Calculated properties

β-Ga2O3, V_Ga–Sn_Ga pair, charge state -1, total spin 1/2, on two Ga sites coordinated by 4 and 4 O atoms at average distances of 1.84 and 1.84 Å respectively, approximate point group Cs; HSE06 (remark: this charge is never the stable one); combined contribution of all gallium atoms to the net spin magnetisation: -0.02 electrons; combined contribution of all oxygen atoms to the net spin magnetisation: 1.02 electrons; combined contribution of all tin atoms to the net spin magnetisation: 0.00 electrons
alpha-GaN, V_Ga–S_N pair, defect charge -1, electron spin 1/2, point symmetry ~C1; r2SCAN on HSE06 geometries; combined contribution of all gallium atoms to the net spin magnetisation: -0.01 electrons; combined contribution of all nitrogen atoms to the net spin magnetisation: 0.99 electrons; combined contribution of all sulfur atoms to the net spin magnetisation: 0.02 electrons
rutile GeO2 (#136), V_O–Ga_Ge pair, 0 charge state, S = 1/2, symmetry close to Cs; HSE06 (remark: this charge is never the stable one); combined contribution of all gallium atoms to the net spin magnetisation: 0.08 electrons; combined contribution of all germanium atoms to the net spin magnetisation: 0.49 electrons; combined contribution of all oxygen atoms to the net spin magnetisation: 0.43 electrons